intermetallic AgZnBi (#12)
functional: GGA-PBEsol
elastic Debye temperature θD: 169.5 K